Simulation summary

[revPBE] TaZrSi2 (R-3m): total density of states (TDOS) at EF = 0.605 states/eV per atom, mean carrier speed at the Fermi energy = 5.124 10⁵ m/s
[PBEsol+D3(BJ)] In2Ga2Sb3P (R3m), +2% biaxial strain in the (0001) plane, other dimensions held: total density of states (TDOS) at EF = 0.111 states/eV per atom